First-principles data

As2BaNi2O8 (space group R-3, rhombohedral) was studied in spin-polarised G0W0@r²SCAN (with PBEsol+U's spin-orbit coupling added), where its splitting of the conduction edge between the spins by G0W0 from r2SCAN with spin-orbit coupling equals 0.00 eV, its band gap by G0W0 from r2SCAN with spin-orbit coupling equals 4.62 eV and its margin from the conduction edge up to the lowest empty d level by G0W0 from r2SCAN with spin-orbit coupling equals 0.48 eV.

Within spin-polarised G0W0@r²SCAN (with PBE+U's spin-orbit coupling added), gamma-FeO(OH) (space group Cmc21) is found to have a splitting of the conduction edge between the spins by G0W0 from r2SCAN with spin-orbit coupling of 0.00 eV, a band gap by G0W0 from r2SCAN with spin-orbit coupling of 2.77 eV and a margin from the conduction edge up to the lowest empty d level by G0W0 from r2SCAN with spin-orbit coupling of 0.00 eV.